Calculated properties

a-SiO$_{2}$ functionalized with OH at 4.1 groups/nm², C atom (in a molecule with no bond to the surface; bonded to O and Co; one of 2 alike) of intact adsorbed CoCp(CO)2, areal coverage of 0.69 per square nanometer | r²SCAN ΔSCF on r²SCAN+rVV10 geometries (remark: not checked against measurements; one small patch, and a learned potential made the glass; the surface is metastable, as it has a lower form) | core-level C 1s binding-energy shift (relative to C bonded to O and Co in gaseous CoCp(CO)2): -0.27 eV | initial-state part of the C 1s shift (relative to C bonded to O and Co in gaseous CoCp(CO)2): 0.38 eV | final-state (screening) part of the C 1s shift (relative to C bonded to O and Co in gaseous CoCp(CO)2): -0.65 eV